Relaxed structures from a DFT study of interstitial Ni at the threading screw (c-type) dislocation in AlN (P63mc)

They can include metastable forms and reference structures, such as a clean host or a free molecule. Learned potentials proposed many of the starting structures, and made any amorphous part.

The defect in the perfect supercell (Al336N336Ni, charge +1, net moment 1 μB), relaxed in r2SCAN:
673
Lattice="17.088 -18.8346 0 20.1949 18.8346 0 0 0 9.9566" pbc="T T T"
Al 3.086 1.794 0
Al 34.197 1.793 0
Ni 17.088 -17.905 0.777
N 15.55 -14.356 1.879
N 18.626 -14.355 1.879
N 21.745 -14.35 1.882
N 10.873 -11.659 1.882
N 13.975 -11.653 1.878
N 20.201 -11.652 1.877
N 23.303 -11.658 1.881
N 17.088 -11.649 1.871
N 9.319 -8.969 1.882
N 12.424 -8.964 1.88
N 15.533 -8.962 1.877
N 18.643 -8.962 1.877
N 21.752 -8.963 1.879
N 24.857 -8.968 1.881
N 7.766 -6.28 1.885
N 10.872 -6.276 1.882
N 13.979 -6.274 1.88
N 17.088 -6.274 1.879
N 20.197 -6.274 1.879
N 23.305 -6.275 1.881
N 26.41 -6.279 1.883
N 29.516 -6.282 1.885
N 6.214 -3.591 1.889
N 9.319 -3.587 1.885
N 12.426 -3.586 1.882
N 15.534 -3.585 1.88
N 18.642 -3.585 1.88
N 21.75 -3.586 1.881
N 24.857 -3.587 1.882
N 27.963 -3.589 1.885
N 31.068 -3.593 1.889
N 1.565 -0.897 1.916
N 4.665 -0.902 1.896
N 7.767 -0.898 1.888
N 10.873 -0.897 1.884
N 13.98 -0.896 1.881
N 17.088 -0.896 1.881
N 20.195 -0.896 1.881
N 23.303 -0.897 1.882
N 26.409 -0.898 1.884
N 29.515 -0.899 1.888
N 32.618 -0.903 1.896
N 35.718 -0.898 1.916
N 3.101 1.779 1.907
N 6.217 1.795 1.888
N 9.321 1.794 1.884
N 12.427 1.793 1.882
N 15.534 1.793 1.881
N 18.642 1.792 1.881
N 21.749 1.792 1.882
N 24.856 1.792 1.883
N 27.962 1.793 1.885
N 31.066 1.794 1.889
N 34.181 1.778 1.907
N 7.766 4.485 1.884
N 10.873 4.483 1.883
N 13.98 4.482 1.882
N 17.088 4.481 1.882
N 20.195 4.481 1.882
N 23.303 4.481 1.883
N 26.41 4.482 1.883
N 29.517 4.483 1.884
N 32.626 4.483 1.883
N 9.321 7.175 1.882
N 12.427 7.172 1.883
N 15.534 7.17 1.883
N 18.641 7.169 1.884
N 21.749 7.169 1.884
N 24.856 7.17 1.884
N 27.962 7.173 1.883
N 10.874 9.864 1.883
N 13.98 9.86 1.884
N 17.087 9.858 1.885
N 20.195 9.858 1.886
N 23.302 9.858 1.885
N 26.409 9.861 1.884
N 15.533 12.547 1.887
N 18.641 12.546 1.889
N 21.748 12.546 1.889
N 24.856 12.548 1.887
N 17.085 15.233 1.891
N 20.195 15.237 1.896
N 23.304 15.233 1.891
N 17.088 -17.069 2.421
Al 13.98 -15.246 2.466
Al 17.088 -15.22 2.539
Al 20.197 -15.245 2.466
Al 12.424 -12.551 2.47
Al 15.533 -12.537 2.455
Al 18.643 -12.536 2.454
Al 21.753 -12.55 2.47
Al 10.872 -9.863 2.47
Al 13.978 -9.853 2.467
Al 17.088 -9.851 2.466
Al 20.199 -9.853 2.467
Al 23.305 -9.861 2.47
Al 26.41 -9.866 2.471
Al 9.322 -7.175 2.472
Al 12.426 -7.168 2.47
Al 15.534 -7.166 2.468
Al 18.643 -7.165 2.468
Al 21.751 -7.167 2.469
Al 24.856 -7.173 2.471
Al 27.96 -7.178 2.473
Al 4.669 -4.499 2.478
Al 7.771 -4.489 2.475
Al 10.875 -4.482 2.472
Al 13.981 -4.48 2.47
Al 17.088 -4.479 2.469
Al 20.196 -4.479 2.469
Al 23.302 -4.481 2.471
Al 26.407 -4.486 2.473
Al 29.511 -4.491 2.476
Al 3.129 -1.819 2.485
Al 6.224 -1.801 2.481
Al 9.325 -1.795 2.475
Al 12.429 -1.792 2.472
Al 15.535 -1.791 2.47
Al 18.642 -1.791 2.47
Al 21.748 -1.792 2.471
Al 24.854 -1.794 2.472
Al 27.957 -1.797 2.475
Al 31.058 -1.803 2.482
Al 34.153 -1.82 2.485
Al 4.681 0.891 2.479
Al 7.776 0.896 2.476
Al 10.877 0.897 2.473
Al 13.982 0.897 2.471
Al 17.088 0.897 2.471
Al 20.195 0.897 2.471
Al 23.301 0.896 2.472
Al 26.405 0.895 2.473
Al 29.507 0.894 2.476
Al 32.601 0.89 2.479
Al 6.218 3.59 2.475
Al 9.323 3.588 2.473
Al 12.429 3.586 2.472
Al 15.535 3.585 2.471
Al 18.641 3.585 2.471
Al 21.748 3.584 2.472
Al 24.854 3.585 2.473
Al 27.96 3.586 2.474
Al 31.065 3.589 2.475
Al 7.77 6.28 2.472
Al 10.875 6.277 2.472
Al 13.981 6.274 2.472
Al 17.087 6.273 2.472
Al 20.195 6.272 2.473
Al 23.302 6.273 2.473
Al 26.408 6.275 2.473
Al 29.513 6.279 2.472
Al 12.426 8.964 2.473
Al 15.533 8.961 2.474
Al 18.64 8.96 2.474
Al 21.749 8.96 2.474
Al 24.856 8.962 2.474
Al 27.962 8.966 2.473
Al 17.085 11.647 2.477
Al 20.195 11.646 2.477
Al 23.304 11.648 2.477
Al 13.977 11.65 2.475
Al 26.412 11.652 2.475
Al 15.526 14.335 2.479
Al 18.637 14.332 2.482
Al 21.752 14.333 2.482
Al 20.195 17.022 2.491
Al 1.64 0.863 2.646
Al 35.643 0.863 2.646
N 18.649 -12.527 4.35
N 13.971 -15.249 4.365
N 20.205 -15.248 4.365
N 12.426 -12.553 4.37
N 21.751 -12.552 4.37
N 15.527 -12.528 4.35
N 10.873 -9.863 4.37
N 13.977 -9.851 4.366
N 17.088 -9.853 4.366
N 20.199 -9.851 4.365
N 23.303 -9.862 4.369
N 26.408 -9.866 4.371
N 9.321 -7.175 4.372
N 12.426 -7.168 4.369
N 15.534 -7.167 4.367
N 18.642 -7.167 4.367
N 21.751 -7.167 4.368
N 24.856 -7.174 4.37
N 27.961 -7.177 4.372
N 4.667 -4.496 4.378
N 7.769 -4.487 4.375
N 10.874 -4.482 4.372
N 13.981 -4.48 4.369
N 17.088 -4.479 4.368
N 20.196 -4.48 4.369
N 23.303 -4.481 4.37
N 26.408 -4.485 4.372
N 29.513 -4.489 4.375
N 3.12 -1.814 4.382
N 6.218 -1.798 4.381
N 9.322 -1.794 4.374
N 12.428 -1.792 4.371
N 15.534 -1.791 4.37
N 18.642 -1.791 4.369
N 21.749 -1.792 4.37
N 24.855 -1.794 4.372
N 27.961 -1.796 4.375
N 31.065 -1.8 4.381
N 34.163 -1.815 4.383
N 4.676 0.892 4.38
N 7.773 0.895 4.376
N 10.876 0.896 4.373
N 13.981 0.897 4.371
N 17.088 0.897 4.37
N 20.195 0.897 4.37
N 23.302 0.896 4.371
N 26.407 0.895 4.373
N 29.51 0.893 4.376
N 32.606 0.891 4.38
N 6.217 3.587 4.375
N 9.321 3.587 4.373
N 12.427 3.586 4.372
N 15.534 3.586 4.371
N 18.641 3.586 4.371
N 21.749 3.586 4.371
N 24.856 3.585 4.372
N 27.962 3.585 4.373
N 31.066 3.585 4.376
N 7.768 6.279 4.371
N 10.873 6.276 4.372
N 13.98 6.275 4.372
N 17.087 6.274 4.372
N 20.195 6.274 4.372
N 23.303 6.274 4.372
N 26.41 6.275 4.372
N 29.516 6.277 4.372
N 12.426 8.965 4.372
N 15.533 8.963 4.373
N 18.641 8.963 4.374
N 21.749 8.963 4.374
N 24.857 8.964 4.373
N 27.963 8.966 4.372
N 13.977 11.652 4.374
N 17.085 11.651 4.376
N 20.195 11.651 4.377
N 23.304 11.651 4.376
N 26.412 11.653 4.374
N 15.528 14.338 4.378
N 18.638 14.338 4.381
N 21.752 14.338 4.381
N 20.195 17.025 4.387
N 17.088 -15.185 4.473
N 1.609 0.864 4.533
N 35.674 0.863 4.533
Al 17.088 -17.031 4.847
Al 15.49 -14.301 4.941
Al 18.687 -14.301 4.94
Al 17.088 -11.641 4.949
Al 21.764 -14.339 4.961
Al 10.868 -11.654 4.96
Al 23.309 -11.652 4.959
Al 13.97 -11.636 4.953
Al 20.206 -11.636 4.953
Al 9.319 -8.968 4.961
Al 12.422 -8.958 4.958
Al 15.532 -8.956 4.956
Al 18.644 -8.955 4.955
Al 21.755 -8.957 4.957
Al 24.858 -8.966 4.96
Al 7.769 -6.282 4.963
Al 10.873 -6.274 4.96
Al 13.98 -6.271 4.958
Al 17.088 -6.27 4.957
Al 20.197 -6.27 4.958
Al 23.304 -6.273 4.959
Al 26.409 -6.279 4.961
Al 29.513 -6.284 4.963
Al 6.219 -3.595 4.967
Al 9.323 -3.588 4.963
Al 12.428 -3.585 4.96
Al 15.535 -3.583 4.959
Al 18.642 -3.583 4.958
Al 21.749 -3.584 4.959
Al 24.855 -3.586 4.961
Al 27.959 -3.591 4.964
Al 31.063 -3.597 4.967
Al 1.568 -0.961 4.992
Al 35.714 -0.962 4.992
Al 4.672 -0.905 4.973
Al 7.774 -0.899 4.966
Al 10.877 -0.897 4.962
Al 13.982 -0.896 4.96
Al 17.088 -0.895 4.959
Al 20.195 -0.896 4.96
Al 23.301 -0.897 4.96
Al 26.406 -0.898 4.963
Al 29.508 -0.901 4.967
Al 32.611 -0.906 4.973
Al 3.165 1.812 4.996
Al 6.232 1.794 4.968
Al 9.328 1.794 4.963
Al 12.431 1.794 4.961
Al 15.535 1.793 4.96
Al 18.642 1.793 4.96
Al 21.747 1.792 4.96
Al 24.852 1.792 4.962
Al 27.955 1.792 4.964
Al 31.05 1.793 4.968
Al 34.118 1.811 4.996
Al 7.775 4.488 4.963
Al 10.877 4.484 4.962
Al 13.982 4.482 4.961
Al 17.088 4.481 4.961
Al 20.194 4.48 4.961
Al 23.301 4.481 4.962
Al 26.406 4.482 4.962
Al 29.508 4.486 4.963
Al 32.607 4.494 4.962
Al 9.324 7.176 4.961
Al 12.428 7.172 4.961
Al 15.534 7.169 4.962
Al 18.641 7.167 4.962
Al 21.748 7.168 4.962
Al 24.855 7.169 4.962
Al 27.96 7.173 4.962
Al 10.874 9.863 4.961
Al 13.979 9.858 4.963
Al 17.086 9.854 4.964
Al 20.194 9.854 4.964
Al 23.303 9.855 4.964
Al 26.409 9.859 4.963
Al 15.529 12.541 4.966
Al 18.639 12.538 4.967
Al 21.75 12.538 4.967
Al 24.86 12.543 4.966
Al 17.077 15.221 4.971
Al 20.195 15.216 4.97
Al 23.312 15.222 4.971
N 15.468 -14.285 6.82
N 18.708 -14.284 6.82
N 21.76 -14.343 6.863
N 10.868 -11.655 6.86
N 17.088 -11.65 6.854
N 23.308 -11.654 6.859
N 13.964 -11.634 6.853
N 20.212 -11.633 6.853
N 9.318 -8.968 6.861
N 12.42 -8.958 6.857
N 15.532 -8.96 6.856
N 18.644 -8.959 6.855
N 21.757 -8.957 6.857
N 24.859 -8.966 6.859
N 7.766 -6.28 6.863
N 10.87 -6.274 6.86
N 13.979 -6.273 6.858
N 17.088 -6.272 6.857
N 20.197 -6.272 6.857
N 23.306 -6.273 6.859
N 26.411 -6.278 6.861
N 29.516 -6.282 6.863
N 6.213 -3.591 6.867
N 9.319 -3.586 6.863
N 12.426 -3.585 6.86
N 15.534 -3.584 6.858
N 18.642 -3.585 6.858
N 21.75 -3.585 6.859
N 24.857 -3.586 6.86
N 27.963 -3.589 6.863
N 31.069 -3.592 6.867
N 1.556 -0.959 6.875
N 35.726 -0.959 6.875
N 4.658 -0.898 6.875
N 7.767 -0.897 6.866
N 10.873 -0.896 6.862
N 13.98 -0.896 6.86
N 17.088 -0.896 6.859
N 20.196 -0.896 6.859
N 23.303 -0.897 6.86
N 26.41 -0.898 6.862
N 29.516 -0.899 6.867
N 32.624 -0.899 6.876
N 3.145 1.811 6.883
N 6.222 1.794 6.869
N 9.323 1.794 6.863
N 12.428 1.793 6.861
N 15.534 1.793 6.86
N 18.642 1.792 6.86
N 21.749 1.792 6.86
N 24.855 1.792 6.861
N 27.96 1.792 6.864
N 31.061 1.793 6.87
N 34.138 1.81 6.883
N 7.771 4.486 6.862
N 10.875 4.483 6.861
N 13.981 4.482 6.861
N 17.088 4.481 6.86
N 20.195 4.481 6.861
N 23.302 4.481 6.861
N 26.408 4.482 6.862
N 29.512 4.484 6.863
N 32.611 4.491 6.863
N 9.323 7.175 6.86
N 12.428 7.172 6.861
N 15.534 7.17 6.861
N 18.641 7.169 6.862
N 21.749 7.169 6.862
N 24.855 7.17 6.862
N 27.961 7.173 6.861
N 10.875 9.864 6.861
N 13.98 9.86 6.862
N 17.087 9.856 6.863
N 20.195 9.856 6.864
N 23.302 9.857 6.863
N 26.409 9.861 6.862
N 15.532 12.545 6.865
N 18.64 12.54 6.866
N 21.75 12.541 6.866
N 24.857 12.546 6.865
N 17.083 15.226 6.871
N 20.195 15.218 6.869
N 23.307 15.227 6.871
N 17.088 -16.996 6.988
Al 17.088 -15.032 7.247
Al 1.64 0.829 7.333
Al 35.643 0.828 7.333
Al 12.418 -12.543 7.448
Al 21.758 -12.542 7.447
Al 10.87 -9.859 7.449
Al 23.307 -9.858 7.448
Al 26.41 -9.865 7.45
Al 13.972 -9.842 7.447
Al 17.088 -9.845 7.443
Al 20.205 -9.841 7.447
Al 12.424 -7.165 7.449
Al 15.534 -7.163 7.447
Al 18.643 -7.163 7.446
Al 21.753 -7.164 7.448
Al 24.857 -7.172 7.449
Al 13.981 -4.479 7.448
Al 17.088 -4.478 7.447
Al 20.196 -4.478 7.448
Al 23.303 -4.48 7.449
Al 15.535 -1.791 7.449
Al 18.642 -1.791 7.448
Al 21.748 -1.792 7.449
Al 13.983 0.897 7.45
Al 17.088 0.897 7.449
Al 20.195 0.897 7.449
Al 15.535 3.585 7.45
Al 18.641 3.585 7.45
Al 13.961 -15.225 7.462
Al 20.215 -15.224 7.461
Al 15.511 -12.503 7.451
Al 18.665 -12.503 7.451
Al 9.321 -7.174 7.451
Al 27.961 -7.178 7.451
Al 4.67 -4.502 7.458
Al 7.771 -4.488 7.454
Al 10.875 -4.481 7.451
Al 26.407 -4.485 7.451
Al 29.511 -4.49 7.454
Al 3.129 -1.83 7.469
Al 6.222 -1.8 7.458
Al 9.324 -1.794 7.453
Al 12.429 -1.792 7.45
Al 24.854 -1.793 7.451
Al 27.958 -1.797 7.454
Al 31.06 -1.802 7.458
Al 34.153 -1.83 7.469
Al 4.689 0.893 7.475
Al 7.778 0.895 7.456
Al 10.878 0.897 7.452
Al 23.3 0.896 7.45
Al 26.405 0.895 7.452
Al 29.505 0.894 7.457
Al 32.594 0.892 7.475
Al 6.225 3.592 7.454
Al 9.326 3.588 7.452
Al 12.429 3.586 7.451
Al 21.748 3.584 7.45
Al 24.853 3.585 7.451
Al 27.957 3.586 7.453
Al 31.058 3.59 7.455
Al 7.772 6.282 7.45
Al 10.876 6.277 7.451
Al 13.981 6.274 7.451
Al 17.087 6.272 7.451
Al 20.195 6.272 7.451
Al 23.301 6.273 7.451
Al 26.407 6.275 7.451
Al 29.511 6.279 7.451
Al 12.426 8.964 7.451
Al 15.532 8.96 7.452
Al 18.64 8.959 7.453
Al 21.749 8.959 7.453
Al 24.856 8.961 7.452
Al 27.962 8.966 7.451
Al 13.976 11.649 7.453
Al 17.084 11.645 7.455
Al 20.194 11.643 7.455
Al 23.305 11.645 7.455
Al 26.412 11.651 7.453
Al 15.524 14.331 7.458
Al 18.636 14.324 7.459
Al 21.753 14.325 7.459
Al 20.195 16.991 7.472
Al 17.088 -16.844 8.93
N 17.088 -15.065 9.17
N 12.427 -12.555 9.348
N 21.749 -12.554 9.347
N 15.523 -12.524 9.349
N 18.653 -12.524 9.349
N 10.874 -9.864 9.349
N 13.976 -9.851 9.346
N 23.303 -9.863 9.348
N 26.408 -9.867 9.349
N 17.088 -9.849 9.341
N 20.2 -9.85 9.346
N 12.425 -7.168 9.348
N 15.534 -7.166 9.346
N 18.642 -7.166 9.346
N 21.751 -7.167 9.347
N 24.856 -7.174 9.349
N 13.98 -4.48 9.348
N 17.088 -4.479 9.347
N 20.196 -4.479 9.347
N 23.303 -4.481 9.348
N 12.427 -1.792 9.35
N 15.534 -1.791 9.348
N 18.642 -1.791 9.348
N 21.749 -1.792 9.348
N 1.528 0.88 9.283
N 13.98 0.897 9.349
N 17.088 0.897 9.349
N 20.195 0.897 9.349
N 23.303 0.896 9.35
N 35.755 0.88 9.283
N 15.533 3.586 9.349
N 18.641 3.586 9.349
N 21.749 3.585 9.35
N 7.767 6.278 9.35
N 13.997 -15.248 9.361
N 20.179 -15.248 9.361
N 9.321 -7.175 9.35
N 27.961 -7.177 9.351
N 4.664 -4.493 9.357
N 7.768 -4.486 9.353
N 10.873 -4.481 9.35
N 26.409 -4.485 9.351
N 29.514 -4.488 9.354
N 3.111 -1.806 9.367
N 6.213 -1.796 9.357
N 9.319 -1.793 9.353
N 24.856 -1.793 9.35
N 27.963 -1.795 9.353
N 31.07 -1.797 9.357
N 34.172 -1.807 9.367
N 4.644 0.896 9.372
N 7.762 0.896 9.356
N 10.872 0.897 9.351
N 26.411 0.896 9.352
N 29.52 0.895 9.356
N 32.639 0.895 9.372
N 6.209 3.587 9.354
N 9.318 3.586 9.352
N 12.426 3.586 9.35
N 24.857 3.585 9.351
N 27.965 3.585 9.352
N 31.075 3.586 9.354
N 10.873 6.276 9.35
N 13.979 6.275 9.35
N 17.087 6.274 9.35
N 20.195 6.274 9.351
N 23.303 6.274 9.351
N 26.41 6.275 9.351
N 29.517 6.276 9.351
N 12.426 8.965 9.351
N 15.532 8.963 9.351
N 18.641 8.963 9.352
N 21.749 8.963 9.352
N 24.857 8.963 9.352
N 27.963 8.966 9.351
N 13.978 11.653 9.353
N 17.085 11.65 9.354
N 20.195 11.65 9.355
N 23.305 11.651 9.354
N 26.411 11.654 9.353
N 15.53 14.341 9.357
N 18.638 14.335 9.36
N 21.752 14.335 9.36
N 20.195 17.002 9.364
Al 15.536 -14.315 9.927
Al 18.64 -14.315 9.927
Al 21.751 -14.344 9.941
Al 10.87 -11.656 9.938
Al 23.307 -11.654 9.938
Al 13.968 -11.637 9.938
Al 17.088 -11.634 9.93
Al 20.208 -11.636 9.937
Al 9.319 -8.968 9.939
Al 12.422 -8.958 9.938
Al 15.532 -8.955 9.934
Al 18.645 -8.954 9.934
Al 21.755 -8.957 9.937
Al 24.858 -8.966 9.938
Al 7.768 -6.281 9.942
Al 10.872 -6.274 9.939
Al 13.98 -6.271 9.937
Al 17.088 -6.269 9.936
Al 20.197 -6.27 9.936
Al 23.305 -6.273 9.938
Al 26.409 -6.278 9.94
Al 29.513 -6.283 9.942
Al 6.218 -3.593 9.945
Al 9.322 -3.587 9.942
Al 12.428 -3.584 9.939
Al 15.535 -3.583 9.937
Al 18.642 -3.583 9.937
Al 21.749 -3.584 9.938
Al 24.855 -3.586 9.939
Al 27.96 -3.59 9.942
Al 31.064 -3.595 9.946
Al 1.556 -0.937 9.943
Al 7.771 -0.898 9.945
Al 10.876 -0.896 9.941
Al 13.982 -0.895 9.939
Al 17.088 -0.895 9.938
Al 20.195 -0.896 9.938
Al 23.302 -0.896 9.939
Al 26.407 -0.898 9.941
Al 29.512 -0.9 9.945
Al 35.726 -0.938 9.943
Al 6.215 1.796 9.947
Al 9.322 1.794 9.942
Al 12.429 1.793 9.94
Al 15.535 1.793 9.939
Al 18.642 1.793 9.938
Al 21.748 1.792 9.939
Al 24.854 1.792 9.94
Al 27.96 1.792 9.942
Al 31.068 1.794 9.948
Al 7.769 4.486 9.941
Al 10.875 4.484 9.94
Al 13.981 4.482 9.939
Al 17.088 4.481 9.939
Al 20.195 4.48 9.939
Al 23.301 4.48 9.94
Al 26.408 4.482 9.941
Al 29.514 4.484 9.941
Al 32.621 4.49 9.941
Al 9.323 7.175 9.939
Al 12.428 7.171 9.94
Al 15.534 7.169 9.94
Al 18.641 7.167 9.941
Al 21.748 7.167 9.941
Al 24.855 7.169 9.941
Al 27.961 7.173 9.94
Al 10.874 9.863 9.94
Al 13.979 9.858 9.941
Al 17.086 9.854 9.942
Al 20.195 9.853 9.943
Al 23.303 9.855 9.942
Al 26.409 9.86 9.941
Al 15.53 12.543 9.944
Al 18.638 12.536 9.946
Al 21.751 12.537 9.946
Al 24.859 12.544 9.944
Al 4.667 -0.903 9.954
Al 32.615 -0.905 9.955
Al 17.082 15.223 9.951
Al 20.195 15.209 9.955
Al 23.308 15.224 9.95
